Simulation summary

We ran LDA on Y3NpSb4 (space group Pm-3m) and found that its net moment is 0.49 μB/atom. When the point defect N_O (3-fold site) in antarcticite (CaH12O6Cl2) (1-in-12 replacement) is calculated with PBEsol, the substitution energy is 4.39 eV. We ran PBEsol on the point defect V_C⁰ in Lu5Ge3C (space group P63/mcm) (supercell size: 36 atoms) and found that its density of states within about 0.4 eV of the Fermi level is 0.412 states/eV per atom. We ran PBEsol on TiW5PtAl (space group Pmm2) and found that its transverse speed of sound in a polycrystal is 2.650 km/s and its elastic Debye temperature is 355.2 K. We ran PET-MAD-S 1.6 (machine-learned potential) on Hf7ZrSi8 (space group Cm) and found that its volume is 17.0 Å³/atom. When a neutral Zn vacancy (14-fold site) in Rh2AgZn3 (space group Cmmm) (24-atom cell, from the pure elements) is calculated with HSE06 (remark: doubtful: it includes the strain energy of another functional's geometry), the defect formation energy is 2.63 eV. When BiSbTe3 (space group R3m) is calculated with PET-OMAD-S+D3(BJ) (machine-learned potential), the energy of formation is -0.17 eV/atom. We ran BLYP on Li6TaNbO8 (space group P-1) and found that its hole mass (harmonic mean over directions) is 1.297 m_e.